{"formula": "NaMgF₃(100) slab", "sg": "Pnma", "case": "d_slab = 11.0 Å", "xc": "r2SCAN", "electron affinity [eV]": 1.72}
{"formula": "wurtzite InN", "sg": "P63mc", "case": "(10-10) surface, 6.1 Å film", "experiment": "InN (P63mc): electron affinity 5.8 eV (approximate)", "xc": "LDA", "electron affinity [eV]": 4.90}
{"formula": "MgZnSSe(11-20) slab", "sg": "R3m", "case": "d_slab = 6.0 Å", "xc": "HSE06@PBE", "electron affinity [eV]": 3.14}
{"formula": "Cd₂PCl(11-20) slab", "sg": "R3m", "case": "d_slab = 4.3 Å", "xc": "r2SCAN", "electron affinity [eV]": 3.59}
{"formula": "Ge₂SbBiS₅", "sg": "P3m1", "case": "two-dimensional structure, N = 2 layers", "xc": "r2SCAN+rVV10", "remark": "doubtful", "electron affinity [eV]": 5.15}
{"formula": "LuF₃(10-10) slab", "sg": "P-3m1", "case": "d_slab = 16.5 Å", "xc": "PBE+D3(BJ)", "electron affinity [eV]": 2.09}
{"formula": "GaSb(110) slab", "case": "d_slab = 10.7 Å", "experiment": "electron affinity 4.06 eV (single crystal, (110) face, photoelectric threshold minus gap)", "xc": "LDA", "electron affinity [eV]": 4.29}
{"formula": "Sc₂InN₃(10-10) slab", "sg": "P-3m1", "case": "d_slab = 11.1 Å", "xc": "r2SCAN", "electron affinity [eV]": 3.27}
{"formula": "Mg₄ZnO₅(100) slab", "sg": "C2/m", "case": "d_slab = 8.6 Å", "xc": "PBEsol", "electron affinity [eV]": 4.23}
{"formula": "HfZrS4", "sg": "C2/m", "case": "sheet, 2 layers", "xc": "PBE0@PBE", "electron affinity [eV]": 4.58}
{"formula": "Au2S3", "sg": "Fdd2", "case": "(010) surface, 3.6 Å film", "xc": "PBE", "electron affinity [eV]": 5.73}
{"formula": "Cd₂SeTe(11-20) slab", "sg": "P3m1", "case": "d_slab = 8.9 Å", "xc": "BLYP", "electron affinity [eV]": 3.89}